DFT results

Al on In's site with added H near the interface of amorphous Al2O3 on amorphous In3GaZn2O8, 2.3 Å into the amorphous In3GaZn2O8 from interface 1; DFT-r2SCAN (remark: one site in one model; one charge is only metastable; the glass itself may hold the carrier; the same calculation in HSE06 missed its lab check); Fermi level above the amorphous In3GaZn2O8 VBM at which charge states 0 and -1 have equal formation energy -0.38 eV
an O vacancy with added N near the interface of amorphous HfO2 on amorphous In3GaZn2O8, 0.5 Å into the amorphous In3GaZn2O8 from interface 2; DFT-HSE06 (remark: one site in one model; the glass itself may hold the carrier; includes a wider rearrangement of the stack; this method missed its lab check); Fermi level above the amorphous In3GaZn2O8 VBM at which charge states +1 and -1 have equal formation energy 2.22 eV